First-principles data

Compound	Space group	System	Functional	Remark	Result
an extra Y atom in organosilicate glass (SiCOH) with one methyl group to three Si	-	charge +1, mean over cells	DFT-r2SCAN	the glass is a bond-switching model	Bader charge of Y (at the start of migration) 2.25 e; net spin moment (at the start of migration) 0.0 μB; distance from Y to its nearest atom (at the start of migration) 2.06 Å; strain energy of the glass (at the start of migration) 8.74 eV
otherwise H-terminated Ge(001)-(2×1)	-	reaction SiH2CH3* + H* → SiH2* + CH4(g) (elimination from an adsorbed fragment; the group's CH3 leaves with the other site's H) at neighbouring atoms of two dimers in one row (Ge-SiH2CH3 and Ge-H), 2.56 nm² supercell	r²SCAN+rVV10	not checked against measurements; a lower path may exist; a spin crossing wasn't calculated; a state with two lone dangling bonds may have a lower, spin-polarized form; other bonds change too; the path's product lies well above the lowest	reverse barrier (from the adsorbed products) 1.09 eV
aqueous cleavage of the Ge-O bond of Ge(GeH3)3-OH (a cluster model of germanium) by HF2⁻	-	3 extra explicit H2O, [etchant] = 1 M, associative pathway	r²SCAN-D4/SMD//B3LYP-D4	this method missed its lab check	Gibbs energy barrier at 25 °C (largest rise from the reactants or any minimum reached first) 42.5 kJ/mol; log10 of the Eyring rate per bond in s⁻¹ (25 °C, 1 mol/L of etchant) 5.3
sapphire (alumina)	-	Cd at the Al position, charge +1, spin 1, about C3 symmetry, nucleus: Al with 6 O at 1.85 to 1.98 Å, 1.88 Å from the atom with the most spin, mean of 3 alike	DFT-HSE06	the isotropic part lacks core polarization	isotropic ²⁷Al hyperfine coupling a -4.55 MHz; axial ²⁷Al hyperfine coupling b (A∥ = a + 2b) 0.54 MHz
non-crystalline In–Ga–Zn oxide with [In]:[Ga]:[Zn] = 2:1:2	-	O atom (bonded to 2 In and 1 Ga; 3.11 Å from the defect) at an O vacancy holding one H (charge +1; as H on metal; the missing O was bonded to 1 In, 1 Ga and 1 Zn; nearest metals Ga at 1.7 Å, In at 2.3 Å, Zn at 2.4 Å, In at 3.3 Å and Zn at 3.3 Å)	LAK on r²SCAN geometries	such values missed their lab check; a learned potential made the glass	quadrupole coupling C_Q of ¹⁷O 4.57 MHz
ligand redistribution GeH$_2$Cl$_2$(g) + SiH$_4$(g) → GeH$_3$Cl(g) + SiH$_3$Cl(g)	-	-	PW6B95-D3(BJ)//ωB97X-D3(BJ)	not checked against measurements	activation enthalpy at 298 K (from separated reactants, singlet path) 150.9 kJ/mol
α-quartz GeO2	P3121	interstitial Mo, in the lowest form on its migration path	DFT-HSE06	a rival form or path lies close; not checked against measurements	relaxation volume (charge +2, Fermi level at the valence band top) 21.8 Å³; relaxation volume (charge +2, Fermi level at the conduction band bottom) 39.7 Å³
indium zinc oxide (amorphous, 1 In per 1 Zn)	-	O atom (bonded to 3 In and 1 Zn; 3.79 Å from the defect) at interstitial H (charge +1; as a hydroxyl; nearest metals In at 2.6 Å, In at 2.7 Å, In at 2.8 Å, Zn at 3.0 Å and In at 3.1 Å)	DFT-r2SCAN	such values missed their lab check; a learned potential made the glass	quadrupole coupling C_Q of ¹⁷O -2.07 MHz; field-gradient asymmetry η 0.69
amorphous In-Ga-Zn oxide (In:Ga:Zn = 3:1:1)	-	O atom (neighbours In at 2.09 Å (which has 5 O), In at 2.14 Å (6 O), In at 2.18 Å (6 O), In at 2.31 Å (6 O)), defect-free, quenched sample 7, 1 eV broadening, energy scale calibrated to ZnO's measured peak	LAK with a full core hole on r²SCAN geometries	such values missed their lab check; a learned potential made the glass	onset of the O K-edge absorption (where the cross-section reaches 0.25 Mb) 531.84 eV; centroid of the O K-edge absorption (over 528 to 548 eV) 538.14 eV; peak energy of the O K-edge absorption (1st of 2 peaks) 534.1 eV; peak energy of the O K-edge absorption (2nd of 2 peaks) 538.8 eV
cubic scandium oxide	-	migration of the Pd interstitial, path: the lowest for long-range travel, charge 0	DFT-r2SCAN	not checked against measurements	migration barrier 0.81 eV
SiCl2N(C(CH3)(NCH3))(CH3) adsorbed on Co/Si-terminated CoSi2(110)	-	-	r²SCAN+rVV10//rev-vdW-DF2	the same calculation in rev-vdW-DF2 missed its lab check	formation energy (against CH4(g), NH3(g), SiH4(g), HCl(g) and H2(g)) 0.43 eV
ordered In$_{0.25}$Al$_{0.75}$P	No. 215	Si at the P position, chemically ordered alloy	DD-RSH-CAM	-	distance from the Si atom to its nearest neighbour, Al (charge +1) 2.44 Å; displacement of the Si atom from the lattice site (charge +1) 0.29 Å; distance from the Si atom to its nearest neighbour, Al (charge 0) 2.43 Å; displacement of the Si atom from the lattice site (charge 0) 0.10 Å